Simulation summary

HISS gives an O vacancy plus added NH near the interface between amorphous SiO2 and the amorphous InGaZnO4 beneath it (z = 1.6 Å into amorphous SiO2, with z = 0 at interface 1) (remark: one site in one model; shallow levels aren't counted; the passivant doesn't stay bonded at the defect) a stable charge with the Fermi level at the VBM of amorphous InGaZnO4 of 2 e and a stable charge with the Fermi level at the CBM of amorphous InGaZnO4 of 0.00 e.